When an O atom (bonded to 4 In; 2.74 Å from the defect) at interstitial H (charge -1; as H on metal; nearest metals Zn at 1.7 Å, In at 1.9 Å, In at 3.1 Å, Zn at 3.2 Å and In at 3.2 Å) in amorphous In-Ga-Zn oxide (In:Ga:Zn = 4:1:1) is calculated with r2SCAN (remark: such values missed their lab check; a learned potential made the glass; usually not the lowest form at this charge; the sign means little, as η is near 1), the ¹⁷O C_Q is -2.12 MHz and the EFG asymmetry parameter η is 0.91. When an O atom (bonded to 3 Ga; 3.62 Å from the defect) at an O vacancy holding two H (charge +2; as one H on metal and a hydroxyl; the missing O was bonded to 1 In and 2 Ga; nearest metals Ga at 1.8 Å, Ga at 1.9 Å, In at 2.5 Å, Ga at 3.2 Å and Ga at 3.6 Å) in amorphous indium-gallium oxide (1:5 In:Ga) is calculated with LAK on r²SCAN geometries (remark: such values missed their lab check; a learned potential made the glass), the ¹⁷O C_Q is 5.78 MHz. When an O atom (bonded to 1 In, 1 Ga and 1 Zn at 1.87 to 2.14 Å) in amorphous 2:3:1 indium-gallium-zinc oxide (defect-free, quenched sample 8) is calculated with LAK on r²SCAN geometries (remark: such values missed their lab check; a learned potential made the glass), the ¹⁷O C_Q is 3.06 MHz. When an O atom (bonded to 2 In and 1 Ga at 1.85 to 2.11 Å) in amorphous 1:1:2 indium-gallium-zinc oxide (defect-free, quenched sample 7) is calculated with LAK on r²SCAN geometries (remark: such values missed their lab check; a learned potential made the glass), the ¹⁷O C_Q is 4.84 MHz. When an O atom (bonded to 1 In and 3 Zn at 1.96 to 2.25 Å) in amorphous 5:1:6 indium-gallium-zinc oxide (defect-free, quenched sample 5) is calculated with LAK on r²SCAN geometries (remark: such values missed their lab check; a learned potential made the glass), the ¹⁷O C_Q is -2.71 MHz. When an O atom (of a hydroxyl; neighbours Ga at 1.95 Å (which has 4 O), Zn at 2.23 Å (5 O), In at 2.42 Å (5 O); H at 0.984 Å; 0.98 Å from the defect) at an O vacancy holding two H (charge +2; as one H on metal and a hydroxyl; the missing O was bonded to 1 In, 1 Ga and 1 Zn; nearest metals Ga at 2.0 Å, In at 2.2 Å, Zn at 2.2 Å, Ga at 3.2 Å and Ga at 3.8 Å) in amorphous 1:4:1 indium-gallium-zinc oxide is calculated with r2SCAN (remark: such values missed their lab check; a learned potential made the glass), the ¹⁷O C_Q is -4.88 MHz and the EFG asymmetry parameter η is 0.79. When an O atom (bonded to 1 In and 3 Zn at 1.94 to 2.07 Å) in amorphous indium-zinc oxide (1:2 In:Zn) (defect-free, quenched sample 6) is calculated with r²SCAN with semicore states (remark: such values missed their lab check; a learned potential made the glass), the ¹⁷O C_Q is -2.66 MHz. When an O atom (bonded to 3 In at 2.08 to 2.27 Å) in amorphous 3:2:1 indium-gallium-zinc oxide (defect-free, quenched sample 7) is calculated with LAK on r²SCAN geometries (remark: such values missed their lab check; a learned potential made the glass), the ¹⁷O C_Q is 3.76 MHz. When an O atom (bonded to 3 In and 1 Ga; to 3 In without the defect; 3.70 Å from the defect) at interstitial H (charge -1; as a hydroxyl; nearest metals Zn at 2.5 Å, Zn at 2.5 Å, In at 2.7 Å, Ga at 2.7 Å and Zn at 3.2 Å) in amorphous 2:1:3 indium-gallium-zinc oxide is calculated with r2SCAN (remark: such values missed their lab check; a learned potential made the glass; it may ionize in a larger cell; metals trap two of the electrons, and in HSE06 such forms are almost never as stable as charge +1), the ¹⁷O C_Q is -2.01 MHz and the EFG asymmetry parameter η is 0.69. We ran HSE06 on r²SCAN geometries on an O atom (bonded to 2 In and 1 Ga; 2.67 Å from the defect) at interstitial H (charge -1; as H on metal; nearest metals Ga at 1.6 Å, In at 1.9 Å, Ga at 2.9 Å, Ga at 3.3 Å and In at 3.6 Å) in amorphous indium-gallium oxide (1:2 In:Ga) (remark: such values missed their lab check; a learned potential made the glass; usually not the lowest form at this charge) and found that its ¹⁷O C_Q is 4.69 MHz. When an O atom (bonded to 3 In and 1 Ga; 2.84 Å from the defect) at an O vacancy with one H 3.6 Å away (charge -1; as H on metal; the missing O was bonded to 3 In; the metals nearest to the vacant site are Ga at 1.7 Å, In at 1.7 Å, In at 2.3 Å, In at 3.1 Å and In at 3.1 Å) in amorphous 3:1:1 indium-gallium-zinc oxide is calculated with r2SCAN (remark: such values missed their lab check; a learned potential made the glass; it may ionize in a larger cell; metals trap two of the electrons, and in HSE06 such forms are almost never as stable as charge +1), the ¹⁷O C_Q is -3.07 MHz and the EFG asymmetry parameter η is 0.86. When an O atom (bonded to 1 Ga and 2 Zn at 1.85 to 1.97 Å) (the lower in coupling of 2 such) in amorphous 1:3:6 indium-gallium-zinc oxide (defect-free, quenched sample 6) is calculated with r²SCAN with semicore states (remark: such values missed their lab check; a learned potential made the glass), the ¹⁷O C_Q is 3.56 MHz. When an O atom (bonded to 2 In and 1 Ga; 3.18 Å from the defect) at interstitial H (charge +1; as a hydroxyl; nearest metals In at 2.4 Å, In at 2.6 Å, Ga at 2.8 Å, In at 2.8 Å and In at 3.0 Å) in amorphous indium-gallium oxide (3:1 In:Ga) is calculated with HSE06 on r²SCAN geometries (remark: such values missed their lab check; a learned potential made the glass; includes a lasting rearrangement of the glass), the ¹⁷O C_Q is 4.36 MHz. We ran r2SCAN on an O atom (bonded to 1 In, 1 Ga and 2 Zn; 3.42 Å from the defect) at interstitial H (charge -1; as a hydroxyl; nearest metals Zn at 2.6 Å, Zn at 2.7 Å, In at 2.7 Å, Ga at 3.0 Å and Zn at 3.2 Å) in amorphous 2:1:2 indium-gallium-zinc oxide (remark: such values missed their lab check; a learned potential made the glass; it may ionize in a larger cell; metals trap two of the electrons, and in HSE06 such forms are almost never as stable as charge +1; includes a lasting rearrangement of the glass) and found that its ¹⁷O C_Q is -3.66 MHz and its EFG asymmetry parameter η is 0.41. When an O atom (bonded to 2 Ga and 1 Zn; to 2 Ga and 2 Zn without the defect; 2.70 Å from the defect) at an O vacancy (charge +2; the missing O was bonded to 2 Ga and 1 Zn; nearest metals Ga at 2.0 Å, Ga at 2.4 Å, Zn at 2.7 Å, Ga at 3.5 Å and Ga at 3.7 Å) in amorphous gallium-zinc oxide (1:1 Ga:Zn) is calculated with LAK on r²SCAN geometries (remark: such values missed their lab check; a learned potential made the glass), the ¹⁷O C_Q is 4.68 MHz. We ran r2SCAN on an O atom (bonded to 3 In and 1 Ga; 2.48 Å from the defect) at an O vacancy holding one H (charge -1; as H on metal; the missing O was bonded to 1 In, 1 Ga and 1 Zn; nearest metals Ga at 1.5 Å, Zn at 1.7 Å, In at 2.3 Å, Zn at 3.0 Å and Zn at 3.3 Å) in low-density amorphous structure of InGaZnO4 at 5.24 grams per cubic centimetre (remark: such values missed their lab check; a learned potential made the glass; it may ionize in a larger cell; metals trap two of the electrons, and in HSE06 such forms are almost never as stable as charge +1) and found that its ¹⁷O C_Q is -3.39 MHz and its EFG asymmetry parameter η is 0.46.